Sc3GaC [Pm-3m] (on the lattice of Sc3SnC) was studied in RPBE, where its bulk modulus equals 81 GPa.

Experimentally, CdS (P63mc) has a bulk modulus of 60.7 GPa (greenockite, single crystal, 298 K, adiabatic, constant electric field). wurtzite CdS [P63mc] was studied in PBE, where its bulk modulus equals 54 GPa.

Within EAM (force field), FeCo2Pd [P4/mmm] is found to have a bulk modulus of 166 GPa.

the Nb-W-Al compound NbW2Al [Fm-3m, cubic] was studied in SevenNet-l3i5 (machine-learned potential), where its bulk modulus equals 280 GPa.

potassium scandium niobium oxide (KScNb2O6) [P4/mmm, tetragonal] was studied in PBEsol, where its bulk modulus equals 195 GPa.

ordered Sb2Se1.5Te1.5 [P2/m, monoclinic] was studied in PET-OMAD-S+D3(BJ) (machine-learned potential), where its bulk modulus equals 49 GPa.

lithium silver germanide (LiAg2Ge) [Fm-3m, cubic] was studied in PBEsol, where its bulk modulus equals 81 GPa.

Experimentally, Sn (Fd-3m) has a bulk modulus of 42.5 GPa (semiconducting form). Within WC, diamond cubic elemental tin is found to have a bulk modulus of 43 GPa.

In experiments on Ta (Im-3m), the bulk modulus is 194 GPa (isothermal, pressure derivative fixed from ultrasonics, diamond anvil cell XRD). α-elemental tantalum was studied in r2SCAN, where its bulk modulus equals 203 GPa.

Cd2HfO4 [Pbam] was studied in SevenNet-l3i5 (machine-learned potential), where its bulk modulus equals 110 GPa.

ordered Hf0.4Zr0.6N [C2/m, monoclinic] was studied in PET-OMat-S (machine-learned potential), where its bulk modulus equals 242 GPa.

Within WC, magnesium germanium nitride [R-3m, rhombohedral] (on the lattice of MgSnN2) is found to have a bulk modulus of 82 GPa.